Calculated properties

A Cl atom (bonded to 3 Y of the surface) of reacted SiMe3Cl (split into C3H9Si (on O) and Cl (on Y)) on (111) facet of Y₂O₃ in the bixbyite structure, hydroxylated to 3.1 bridging OH per nm² (adsorbate coverage of 0.52 per nm²) was studied in r2SCAN+rVV10 (remark: other products may be lower), where its shortest Cl–Y_surf bond distance equals 2.95 Å, its longest Cl–Y bond length to the surface equals 2.99 Å and its z − z(top heavy atom of the adsorbate-free surface) equals 0.4 Å.